Calculated properties

With HSE, we obtain for a (110) film of EuO (~9 Å thick, outermost Eu replaced by Gd) a calculated band gap E_g of 0.00 eV.
When MgO (Fm-3m) is measured, the band gap is 7.6 eV. Calculations on MgO with GGA-PBEsol yield a calculated band gap E_g of 4.62 eV.
Calculations on a (010)-oriented orthorhombic ordered Ta0.5Nb0.5WMo surface (Amm2, no. 38) (t_film = 4.5 Å) with GGA-PBE yield a calculated band gap E_g of 0.00 eV.
With HSE, we obtain for tetragonal YLaP2O8 (I-4m2, no. 119) a calculated band gap E_g of 7.58 eV.